{"formula": "monoclinic Ba3Ag4Sn2 (010)", "sg": "C2/m", "case": "thickness t = 4.8 Å", "xc": "DFT-HSE06", "theoretical band gap Eg [eV]": 0.00}
{"formula": "monoclinic InAlBAs3", "sg": "Pm", "xc": "DFT-r2SCAN", "remark": "doubtful: the gap is so narrow that the bands may be crossed or inverted", "theoretical band gap Eg [eV]": 0.13}
{"formula": "tetragonal CaZrFe4Si4", "sg": "P4/mmm", "case": "Va_Zr⁰ defect, periodic cell with 40 atoms", "xc": "HSE12s", "remark": "doubtful", "mean density of states in a window of roughly ±0.4 eV centred on EF [states/eV per atom]": 0.298, "cell spin magnetic moment [μ_B]": 42.14}
{"formula": "Sr2Sb2Te", "case": "(101)-cut slab, roughly 12 angstroms thick, using the ordered phase's crystallographic axes, outermost antimony atoms replaced by bismuth", "xc": "vdW-DF3-opt1", "electron affinity χ [eV]": 2.69}
{"formula": "trigonal MoCrC (11-20)", "sg": "P3m1", "case": "thickness t = 5.9 Å", "xc": "DFT-PBEsol", "work function φ [eV]": 4.18}
{"formula": "tetragonal ZrZnGa2", "sg": "P4/mmm", "case": "Va_Zr⁰ defect, relative to the pure elements, supercell of 32 atoms", "xc": "r2SCAN+SOC", "remark": "doubtful", "defect formation energy [eV]": 2.59}
{"formula": "trigonal MgAs2O6 (11-20)", "sg": "P-31m", "case": "thickness t = 7.2 Å", "xc": "SCAN+rVV10", "theoretical band gap Eg [eV]": 2.51}
{"formula": "Ba", "case": "(0001) film, about 14 Å thick", "xc": "DFT-PBEsol", "mean density of states in a window of roughly ±0.2 eV centred on EF [states/eV per atom]": 1.782}
{"formula": "Mg2InVO6", "sg": "R3", "xc": "PBEsol+DMFT", "largest local d moment surviving at long times in the paramagnet [μ_B]": 0.036, "largest instantaneous d-electron local moment [μ_B]": 1.443}
{"formula": "Ga2Si2O7", "sg": "C2/m", "xc": "r2SCAN+D4", "conduction-band effective mass [m_0]": 0.40}
{"formula": "orthorhombic MoPt3 (110)", "sg": "Pmmm", "case": "thickness t = 4.5 Å", "xc": "MS-B86bl", "mean density of states in a window of roughly ±0.2 eV centred on EF [states/eV per atom]": 0.920}
{"formula": "orthorhombic KLiCu2Cl4 (001)", "sg": "I222", "case": "thickness t = 16.0 Å", "xc": "DFT-HSE06", "theoretical band gap Eg [eV]": 3.83}
{"formula": "orthorhombic W2MoVSe8", "sg": "Pmm2", "xc": "DFT (LDA)", "mean density of states in a window of roughly ±0.4 eV centred on EF [states/eV per atom]": 0.366}
{"formula": "orthorhombic Mn3Fe2Co (010)", "sg": "Cmm2", "case": "thickness t = 3.9 Å", "xc": "MEAM (force field)", "E_surf [J m⁻²]": 1.90}
{"formula": "monoclinic BaSrGe3", "sg": "C2/c", "case": "Bi_Ge defect (site 2 of 3), substitution level 1/18", "xc": "rev-vdW-DF2", "remark": "doubtful: it includes the strain energy of another functional's geometry", "energy of substitution [eV]": 0.07}
{"formula": "Y2C electride", "sg": "R-3m", "case": "(10-11) surface, 15.2 Å film", "xc": "optB86b-vdW", "remark": "doubtful: it includes the strain energy of another functional's geometry", "E_surf [J m⁻²]": 1.34}